Simulation summary

clean Ru(0001) compared with amorphous Ta2O5 with an OH density of 4.7 nm⁻², initial uptake of tricarbonyl(trimethylenemethane)ruthenium after the inhibitor 3-hexyne (100 Pa; a layer with a one-molecule gap in each cell wherever it stays), 10 Pa precursor partial pressure; transition-state theory on rev-vdW-DF2//r²SCAN+rVV10 (no better than guessing on published processes) (remark: this method missed its lab check on sticking probabilities; first steps on ideal surfaces, not a film's selectivity; one patch of a glass that a learned potential made; the limits are for a further step that takes 1 s or no time; the slab has a lower form; this approach missed its lab check on selectivity; uptake on Ru(0001) is rough; uptake on Ta2O5 may be too low); lower bound on the orders of magnitude by which uptake is faster on Ru(0001) than on Ta2O5 at 150 °C -7.2; lower bound on the orders of magnitude by which uptake is faster on Ru(0001) than on Ta2O5 at 250 °C -5.9; lower bound on the orders of magnitude by which uptake is faster on Ru(0001) than on Ta2O5 at 350 °C -5.1; upper estimate of log10 of the uptake rate on Ru(0001) relative to Ta2O5 at 150 °C -4.2; upper estimate of log10 of the uptake rate on Ru(0001) relative to Ta2O5 at 250 °C -0.9; upper estimate of log10 of the uptake rate on Ru(0001) relative to Ta2O5 at 350 °C 0.3